compound  space group  method  remark  electron band mass [m_0]
Sn2NaAgF6  No. 146  SCAN+rVV10  -  0.78
AgK3Br3I  No. 8  DFT (r2SCAN)  -  0.40
ZnCsP  No. 187  DFT-PBEsol  -  0.17
Ag6TeO6  No. 148  DFT (r2SCAN)  -  0.57
Zn4As2IBr  No. 82  r2SCAN+D3(BJ)  -  0.14
CaKAt3  No. 194  r2SCAN+D3(BJ)-ATM  -  0.28
ZnLiRbO2  No. 156  DFT (LDA)  -  0.26
PbLi2GeCl6  No. 146  EV93  doubtful  1.35
Y2MgO4  No. 63  vdW-DF-cx  -  0.93
Bi3Al3CdZn2Te3  No. 8  AM05  doubtful: the gap is so narrow that the bands may be inverted  0.02
Al5P2SbAs2  C2  DFT (r2SCAN)  doubtful  0.32
Be2Na2AsP  No. 12  vdW-DF3-opt1  -  0.55